crystal	system	functional	remark	result
H-terminated Ge(110)	reaction H* + H* → H2(g) (recombinative desorption) at two top atoms that face each other across a trough (Ge-H and Ge-H), lateral cell area of 1.36 nm²	r²SCAN+rVV10	-	ZPE correction to E_a -0.08 eV; zero-point vibrational contribution to the energy of reaction to the separated products -0.14 eV
amorphous SiO₂ (4.1 F nm⁻²)	etch step (*O)SiF3 + CF3(g) → *OCF3 + SiF3(g) (CF3• breaking the last Si-O back bond, from the O side; once the site has reacted with 1 HF), initial bond lengths at one Si site: Si–F 1.56, 1.56, 1.57 Å, Si–O 1.60 Å, cell area 1.45 nm²	r²SCAN+rVV10	one patch of a glass that a learned potential made; one site of one small amorphous model; the surface is metastable, as it has a lower form	zero-point vibrational energy correction to the barrier from the adsorbed state -0.03 eV; ΔZPE of the transition state relative to the separated reactants 0.00 eV; ZPVE correction to the adsorption energy before reaction 0.02 eV; reaction ZPE change, ΔZPE_rxn (separated products minus separated reactants) 0.01 eV